Crystal	Space group	System	Method	Remark	Result
La8Rh3Co	R-3m	neutral La vacancy (next to 3 Rh), 24-atom cell, from the pure elements	DFT-r2SCAN	-	formation energy 2.3 eV
Ga4N2PAs	Cm	(010) surface, 5.3 Å film	DFT-HSE06	-	valence band maximum below the vacuum level 5.7 eV
AsScTe	P4/nmm	neutral antisite As on the Sc sublattice (AsSc), 24-atom cell	DFT-r2SCAN	-	average displacement of first-nearest-neighbor atoms away from the defect site 0.038 Å; largest displacement of a host atom 0.138 Å
TiFe2Rh	F-43m	-	DFT-r2SCAN	doubtful	total magnetic moment per atom 1.2 μB/atom